At the DFT-PBEsol level, a Cr-on-Ge substitution (CrGe) in Ga<sub>2</sub>GeO<sub>5</sub> (space group Pnnm, No. 58) (1 out of 4) shows a total spin moment m<sub>s</sub> of the cell of 2 μB and a maximum local spin moment of 1.564 μB.
At the mBEEF level, a neutral Sb vacancy defect (Va<sub>Sb</sub>) (3-fold site) in potassium vanadium antimonide (space group P6/mmm, No. 191) (27-atom simulation cell) shows a density of states within about 0.4 eV of the Fermi energy of 0.408 states/eV per atom.
At the hybrid DFT (HSE06) level, ZrMoO4 (space group Cmmm) shows a density of states within about 0.4 eV of the Fermi energy of 0.035 states/eV per atom, a spin polarization P close to the Fermi level of 99.99 % and a maximum local spin moment of 1.299 μB.
At the r²SCAN+D3(BJ) level, a Te-on-S substitution (TeS) (site 2 of 5) in Sn<sub>3</sub>Ge<sub>2</sub>S<sub>5</sub>Se<sub>5</sub> (space group P1, No. 1) (1 out of 10) shows a substitutional energy of 0.81 eV.
According to DFT-PBEsol, RbAlSbH(11-20) (space group R3m, No. 160) (d<sub>slab</sub> = 17.5 Å) has a conduction band minimum below the vacuum level of 2.56 eV.
At the hybrid DFT (HSE06) level, RhSn<sub>4</sub>(010) (space group Ccce, No. 68) (d<sub>slab</sub> = 11.5 Å) shows a calculated band gap of 0.00 eV.
According to hybrid DFT (HSE06), Mn<sub>6</sub>Fe<sub>3</sub>CoNi<sub>2</sub> (space group Cm, No. 8) (remark: doubtful: it includes the strain energy of another functional's geometry) has an excess enthalpy over a mechanical mixture of Cm Mn<sub>2</sub>FeNi and Cm Mn<sub>2</sub>FeCo of -929.2 meV/atom.
At the rev-vdW-DF2 level, P substituting for Se (site 4 of 7) in Hf4Se7Te (space group P3m1) (1 in 21) (remark: doubtful: the average over energy may be far from the value at the Fermi level itself, and can even change the other way) shows a density of states within about 0.4 eV of the Fermi energy of 0.201 states/eV per atom.
According to r²SCAN+D3(BJ), a freestanding sheet of hafnium diselenide (space group R-3m, No. 166) (1 ML) has a conduction band minimum below the vacuum level of 4.91 eV.
According to DFT-PBEsol, a (100) slab of PdCu<sub>8</sub> (≈12-Å-thick layer, film plane {110} in the underlying cubic frame, outermost Cu exchanged for Zn) has a density of states within about 0.2 eV of the Fermi energy of 0.336 states/eV per atom.
According to DFT (r2SCAN), a (110) slab of InMnI<sub>3</sub> (around 8 Å in thickness, indices relative to the ordered structure's axes, outermost I exchanged for Cl) has an E<sub>vac</sub> − E<sub>VBM</sub> of 5.96 eV.
According to DFT (LDA), a Pb-on-As substitution (PbAs) (3-fold site) in As<sub>3</sub>Se<sub>2</sub> (space group R-3m, No. 166) (1 out of 21) (remark: doubtful: it includes the strain energy of another functional's geometry) has a substitutional energy of -0.28 eV.
At the DFT-PBEsol level, Rh<sub>3</sub>Sn(100) (space group I4/mmm, No. 139) (d<sub>slab</sub> = 4.0 Å) shows a workfunction of 4.77 eV.
At the r²SCAN0 level, a Ga-on-In substitution (GaIn) in YCu<sub>4</sub>In (space group F-43m, No. 216) (1 out of 4) shows a calculated largest energy gap near the Fermi level of 0.624 eV and a calculated occupied-unoccupied gap of 0.624 eV.
At the r²SCAN+D3(BJ) level, ordered In<sub>0.625</sub>Ga<sub>0.375</sub>Se (space group Pm, No. 6) shows an a of 6.792 Å, a lattice parameter b of 3.911 Å and a unit-cell parameter c of 16.61 Å.
According to PBEsol+DMFT, Nb2VS6 (space group P-31m) has a largest long-lived d-shell local moment in the paramagnetic state of 1.330 μB, a largest equal-time local magnetic moment of any d shell of 2.138 μB and a m*/m<sub>band</sub> of 2.094.